* hexagonal Ba₃Ir(CN)₃ in P6₃/m: the study of doping limits (r²SCAN, against HSE06's band edges) p-type doping limit above the valence-band top -0.24 eV
* tetragonal K₂SrTa₂O₇ in I4/mmm: the study of doping limits (r²SCAN, against HSE06's band edges) p-type doping limit above the valence-band top 1.34 eV
* trigonal SrAlGeH in P3m1: the study of doping limits (r²SCAN, against HSE06's band edges) p-type doping limit above the valence-band top 0.55 eV, n-type doping limit below the conduction-band bottom -0.21 eV, higher doping limit 0.55 eV
* orthorhombic GaAl₂N₃ in Cmc2₁: the study of doping limits (r²SCAN, against HSE06's band edges) p-type doping limit above the valence-band top 0.32 eV, n-type doping limit below the conduction-band bottom -0.13 eV